DFT results

With r²SCAN, we obtain for a B–N defect pair (B_Ge–N_Ge) in diamond-cubic germanium (at the measured lattice, charge 0, atom: Ge with 1 N at 1.96 Å and 3 Ge at 2.47 to 2.52 Å, 2.0 Å from the defect) a Bader charge of Ge (ground state) of 0.50 e and a change in the Bader charge of Ge (from the perfect crystal) of 0.50 e.